Computed values

Within PET-OMat-S (machine-learned potential), Ni3Co4Pt (P3m1, #156) is found to have a formation energy from the elements of 0.04 eV atom⁻¹.

ordered Zn0.5Hg0.5AsP (C2, #5) (C2-type order, 50% pairs of dissimilar atoms) was studied in HSE06 (remark: doubtful: it includes the strain energy of another functional's geometry), where its formation energy from the elements equals -0.06 eV atom⁻¹.

Al4InBAs6 (P3m1, #156) was studied in HSE06 (remark: doubtful: it includes the strain energy of another functional's geometry), where its formation energy from the elements equals -0.35 eV atom⁻¹.

Al5BNP3As2 (Pm, #6) was studied in HSE06, where its formation energy from the elements equals -0.50 eV atom⁻¹.

PdPtSi4 (R-3m, #166) was studied in optB88-vdW (remark: doubtful: it includes the strain energy of another functional's geometry), where its formation energy from the elements equals -0.20 eV atom⁻¹.

Within RPA@r2SCAN, NiSrSO6 (P312, #149) is found to have a formation energy from the elements of -1.51 eV atom⁻¹.

Within r2SCAN+rVV10, PdNbTaSe6 (Cm, #8) is found to have a formation energy from the elements of -0.80 eV atom⁻¹.

Within SCAN, ScBaB2O6 (R-3, #148) (remark: doubtful: it includes the strain energy of another functional's geometry) is found to have a formation energy from the elements of -3.00 eV atom⁻¹.

Within SevenNet-l3i5 (machine-learned potential), ordered Al0.6Ga0.4N (I-4m2, #119) is found to have a formation energy from the elements of -1.07 eV atom⁻¹.

Within RPA@r2SCAN, tin monotelluride (SnTe) (F-43m, #216) is found to have a formation energy from the elements of 0.14 eV atom⁻¹. When SnTe (Fm-3m) is measured, the formation enthalpy is -60.7 kJ/mol (298 K).

NiY5Te4 (I4/m, #87) was studied in LDA (remark: doubtful: it includes the strain energy of another functional's geometry), where its formation energy from the elements equals -1.22 eV atom⁻¹.

Within vdW-DF-cx, YSeO3F (P-1, #2) (remark: doubtful: it includes the strain energy of another functional's geometry) is found to have a formation energy from the elements of -2.36 eV atom⁻¹.